We ran r2SCAN on PBEsol geometries on H atoms randomly occupying interstitial sites in nickel disilicide [Fm-3m] (5.8 per 100 lattice sites) and found that its N(EF) is 0.24 states/(eV atom).

We ran PBEsol + non-self-consistent spin-orbit coupling on rescaled r2SCAN geometries on a free-standing 0.56 nm thick (111) film of PtAl [P213] (8 atomic layers, unlike faces with the top one Pt-terminated and cut 0.87 Å above the next Al layer) and found that its N(EF) is 0.466 states/(eV atom).

When C atoms randomly occupying interstitial sites in nickel monosilicide [Pnma] (6.2 per 100 lattice sites, begun on the site that a DFT search chose) is calculated with DFT-PBEsol (remark: the interstitials may not be on their most stable site; a cell changed shape, which a film might not allow; not fully relaxed), the N(EF) is 0.33 states/(eV atom).

When a freestanding 0.77 nm (100) film of iridium [Fm-3m] (4 atomic layers, with 6.7 N atoms/nm² adsorbed in an ordered layer on the top face) is calculated with PBEsol on rescaled r2SCAN geometries, the N(EF) per atom of the conductor is 0.991 states/(eV atom).

We ran PBEsol on rescaled r2SCAN geometries on a free-standing 0.57 nm diameter [110] nanowire of RuAl [Pm-3m] (8 atoms per repeat, as Al4Ru4) (remark: functionals differ widely on its moments; its moments gain little, and may vanish with more k-points; another spin state competes) and found that its N(EF) is 1.15 states/(eV atom).

We ran r2SCAN on PBEsol geometries on a-Rh80B20 (melt-quenched) (remark: a learned potential made the glass) and found that its DOS at the Fermi level is 1.1 states/(eV atom).

We ran RPBE on rescaled r2SCAN geometries on a freestanding 2.27 nm (110) film of tungsten disilicide [I4/mmm] (10 atomic layers) and found that its N(EF) is 0.334 states/(eV atom).

We ran DFT-PBEsol on a-Ta45Si30N25 (melt-quenched) (remark: a learned potential made the glass) and found that its DOS at the Fermi level is 0.40 states/(eV atom).

We ran PBEsol on rescaled r2SCAN geometries on a freestanding 0.56-nm-diameter nanowire oriented along the [010] direction of titanium monosilicide [Pnma] (6 atoms per repeat, as Ti3Si3) and found that its N(EF) is 0.911 states/(eV atom).

We ran DFT-r2SCAN on a freestanding 2.9 nm (110) film of molybdenum [Im-3m] (13 atomic layers, with 7.1 H atoms/nm² adsorbed in an ordered layer on the top face) and found that its N(EF) per atom of the conductor is 0.647 states/(eV atom).

When random vacancies on the Al sublattice of purple gold [Fm-3m] (5.8 per 100 lattice sites, or 9% of the Al sites) is calculated with DFT-PBEsol, the N(EF) is 0.33 states/(eV atom).

We ran LDA on PBEsol geometries on Ru randomly substituted for Cu in copper [Fm-3m] (2.9 per 100 lattice sites) and found that its N(EF) is 0.33 states/(eV atom).

We ran LDA on PBEsol geometries on F randomly substituted for Rh in rhodium aluminide [Pm-3m] (2.8 per 100 lattice sites, or 6% of the Rh sites) (remark: many defects may have changed form on relaxing) and found that its N(EF) is 0.20 states/(eV atom).

We ran LDA on PBEsol geometries on atomic site-swapping disorder in trivanadium silicide [Pm-3n] (long-range order parameter 0.75, where 1 is ordered and 0 random) and found that its N(EF) is 1.0 states/(eV atom) and its energy per atom relative to the perfect crystal is 0.085 eV/atom.

When a free-standing 1.01 nm diameter [100] nanowire of W [Im-3m] (16 atoms per repeat) is calculated with RPBE on rescaled r2SCAN geometries, the N(EF) is 1.01 states/(eV atom).

We ran DFT-PBEsol on Cu randomly substituted for Al in CuAl [C2/m] (3.0 per 100 lattice sites, or 6% of the Al sites) and found that its N(EF) is 0.22 states/(eV atom).

When Al randomly substituted for Ta in tantalum mononitride [Fm-3m] (2.9 per 100 lattice sites, or 6% of the Ta sites) is calculated with DFT-PBEsol (remark: the perfect host distorts too), the N(EF) is 0.30 states/(eV atom).

When a free-standing 2.26 nm thick (111) film of Pt [Fm-3m] (10 atomic layers) is calculated with DFT-PBEsol, the N(EF) is 2.20 states/(eV atom).

When a freestanding 0.45 nm (110) film of molybdenum disilicide [I4/mmm] (2 atomic layers) is calculated with PBEsol + non-self-consistent spin-orbit coupling on rescaled r2SCAN geometries, the N(EF) is 0.655 states/(eV atom).

We ran RPBE on rescaled PBEsol geometries on a free-standing 1.26 nm diameter [111] nanowire of CoAl [Pm-3m] (54 atoms per repeat, as Al27Co27) (remark: functionals differ widely on its moments) and found that its N(EF) is 0.668 states/(eV atom).

When P randomly substituted for Si in cobalt monosilicide [P213] (3.1 per 100 lattice sites, or 6% of the Si sites) is calculated with LDA on PBEsol geometries, the N(EF) is 0.17 states/(eV atom).

When a freestanding 1-nm-diameter nanowire oriented along the [100] direction of copper dialuminide [I4/mcm] (33 atoms per repeat, as Al22Cu11) is calculated with PBEsol on rescaled r2SCAN geometries (remark: partly reconstructed from the ideal cut), the N(EF) is 0.299 states/(eV atom).

We ran DFT-PBEsol on antisite disorder in Mo3Al [Pm-3n] (long-range order parameter 0.00, where 1 is ordered and 0 random) and found that its N(EF) is 0.69 states/(eV atom) and its energy per atom relative to the perfect crystal is 0.263 eV/atom.

When Al randomly substituted for Ru in ruthenium metal [P63/mmc] (3.1 per 100 lattice sites) is calculated with LDA on PBEsol geometries, the N(EF) is 0.81 states/(eV atom).